{"formula": "TeO₂/MoTe₂ van der Waals heterostructure", "xc": "r²SCAN+rVV10", "binding energy E_b [meV Å⁻²]": 15.93, "interlayer distance d [angstrom]": 3.356, "interface dipole (ID) [eV]": -0.051}